## tetragonal ordered Ge₀.₆Si₀.₄ in I4₁/amd
MACE-MPA-0 (machine-learned potential) results
minimum optical phonon frequency ω_min at the Γ point (imaginary modes negative): 69.17 cm-1